Simulation summary

Nb2MnSi3 (P63/mmc); r2SCAN; Curie transition temperature 179 K; T_MFA 208 K; Weiss temperature θW 208 K; energy width of the spin-wave spectrum 136 meV; spin-wave exchange stiffness D 753 meV Å²; exchange stiffness constant 4.2 pJ/m
BaIn(AsO4)2 (C2/m); r2SCAN; Curie transition temperature 71 K; spin-wave exchange stiffness D 248 meV Å²; exchange stiffness constant 0.53 pJ/m
NiC2N4H2 (Pnnm); r2SCAN; Curie transition temperature 40 K; spin-wave exchange stiffness D 41 meV Å²; exchange stiffness constant 0.37 pJ/m
YNi2SbO6 (R3); r2SCAN; Curie transition temperature 97 K; T_MFA 147 K; Weiss temperature θW -153 K; energy width of the spin-wave spectrum 40 meV
SrLaMn2O6 (I-42m); r2SCAN; Curie transition temperature 292 K; T_MFA 339 K; Weiss temperature θW 339 K; energy width of the spin-wave spectrum 72 meV; spin-wave exchange stiffness D 326 meV Å²; exchange stiffness constant 7.9 pJ/m; vs measured: La0.5Sr0.5MnO3 (alloy): Curie temperature = 310 K (ceramic, approximate, oxygen content near 3)
Ag5CuCl8 (I-4); r2SCAN; Curie transition temperature 21 K; T_MFA 25 K; Weiss temperature θW 25 K; energy width of the spin-wave spectrum 12 meV
Ag3PbBr2F6 (C2/m); r2SCAN; Curie transition temperature 29 K; T_MFA 36 K; Weiss temperature θW 36 K; energy width of the spin-wave spectrum 34 meV; spin-wave exchange stiffness D 210 meV Å²; exchange stiffness constant 0.30 pJ/m
Cu4MnCl6F (F-43m); r2SCAN; Curie transition temperature 132 K; T_MFA 154 K; Weiss temperature θW 154 K; energy width of the spin-wave spectrum 24 meV
Zr6CoNi (I4/mmm); r2SCAN; Curie transition temperature 232 K; T_MFA 278 K; Weiss temperature θW 278 K; energy width of the spin-wave spectrum 158 meV
TiFeGe (Pnma); r2SCAN; Curie transition temperature 724 K; T_MFA 1120 K; Weiss temperature θW 1120 K; energy width of the spin-wave spectrum 468 meV; spin-wave exchange stiffness D 557 meV Å²; exchange stiffness constant 11 pJ/m
NaPtF6 (R-3); r2SCAN; Curie transition temperature 28 K; T_MFA 36 K; Weiss temperature θW 36 K; energy width of the spin-wave spectrum 25 meV; spin-wave exchange stiffness D 88 meV Å²; exchange stiffness constant 0.31 pJ/m
CrRh8 (I4/mmm); r2SCAN; Curie transition temperature 357 K; T_MFA 414 K; Weiss temperature θW 414 K; energy width of the spin-wave spectrum 117 meV
La5Sn2Bi2 (Cmce); r2SCAN; Curie transition temperature 82 K; T_MFA 99 K; Weiss temperature θW 99 K; energy width of the spin-wave spectrum 77 meV
BiNb4Se8 (Imm2); r2SCAN; Curie transition temperature 9.0 K; T_MFA 15 K; Weiss temperature θW 15 K; energy width of the spin-wave spectrum 44 meV
MnCl6F2 (C2/m); r2SCAN; Curie transition temperature 48 K; T_MFA 169 K; Weiss temperature θW 169 K; energy width of the spin-wave spectrum 42 meV; spin-wave exchange stiffness D 26 meV Å²; exchange stiffness constant 0.20 pJ/m
V2CrMn3 (P4/mmm); r2SCAN (remark: may be wrong, to judge by measurements); Curie transition temperature 2950 K; T_MFA 3820 K; Weiss temperature θW -5840 K; energy width of the spin-wave spectrum 884 meV; spin-wave exchange stiffness D 14000 meV Å²; exchange stiffness constant 71 pJ/m